First-principles data

molecule of O₂ occupying an interstice of the amorphous InGaZnO₄ network, at a site beside a void where it rests at charge 0 as a triplet O2 molecule, with O bonded to In at 2.63 Å, and O bonded to no metal, Fermi level at the conduction band minimum, against O2 gas | HISS (remark: a learned potential made the glass; not checked against measurements, and a related check on crystals missed; without dispersion; one site in one model) | E_form, charge state 0 0.46 eV | E_form, charge state -1 -0.16 eV | E_form, charge state -2 -0.97 eV
O* on Mo(110) with 7.1 pre-adsorbed CO* per nm², 1.12 nm² cell | r²SCAN+rVV10//rev-vdW-DF2 (remark: the same calculation in rev-vdW-DF2 missed its lab check on clean surfaces) | ΔE_form (ref. H₂O(g) and H₂(g)) -1.79 eV | change in E_ads with respect to the pristine surface (positive = less strongly bound) 0.13 eV
Al(CH₃)₂ adsorbed on the Al-terminated (110) surface of γ-TiAl | rev-vdW-DF2 (remark: this method missed its lab check; some starts fell apart, so it may be short-lived) | ΔE_f (vs. Al(s), CH₄(g), H₂(g)) 0.55 eV
CH₂CHCO* on Co(0001) | rev-vdW-DF2 (remark: this method missed its lab check) | E_f [CH₄(g)/H₂O(g)/H₂(g) reference] 3.09 eV
CH₃C(C)C(CH₃)CO* on Ru(101̄5) | rev-vdW-DF2 (remark: this method missed its lab check) | E_f [CH₄(g)/H₂O(g)/H₂(g) reference] 4.05 eV
Ir adatom on O/Ir(111) at a precoverage of 3.9 O per nm², 1.03 nm² cell | RPBE//rev-vdW-DF2 (remark: the same calculation in rev-vdW-DF2 missed its lab check on clean surfaces) | ΔE_form vs. Ir(s) 1.08 eV | change in E_ads with respect to the pristine surface (positive = less strongly bound) -0.64 eV
CHCHCHC on O-precovered Rh(111) (6.0 O/nm²), 1.01 nm² cell | optB88-vdW//rev-vdW-DF2 (remark: the same calculation in rev-vdW-DF2 missed its lab check on clean surfaces) | ΔE_form (ref. CH₄(g) and H₂(g)) 4.64 eV | change in E_ads with respect to the pristine surface (positive = less strongly bound) 0.76 eV
OSiO adsorbed on Si-terminated t-WSi₂(112) | r²SCAN+rVV10//rev-vdW-DF2 (remark: the same calculation in rev-vdW-DF2 missed its lab check; the surface itself rearranges) | E_f [H₂O(g)/SiH₄(g)/H₂(g) reference] -2.91 eV
Co(CO)₂(NO)* on Co/Si-terminated CoSi₂(110) | optB88-vdW//rev-vdW-DF2 (remark: the same calculation in rev-vdW-DF2 missed its lab check) | formation energy referenced to solid Co and gas-phase CH₄, H₂O, NH₃ and H₂ 4.42 eV
BF2 adsorbed on W(110) | RPBE//rev-vdW-DF2 (remark: the same calculation in rev-vdW-DF2 missed its lab check) | E_f [HF(g)/BH₃(g)/H₂(g) reference] -2.78 eV
a Se vacancy near the interface of h-BN on monolayer WSe2, 1.6 Å into the monolayer WSe2 from interface 2, at a site bonded to 3 W, Fermi level at the VBM of monolayer WSe2, against trigonal Se | HSE06+D3(BJ) (remark: one site in one model; includes a wider rearrangement of the stack; not converged with the cell's size; not checked against measurements) | E_form(q = -2) 6.86 eV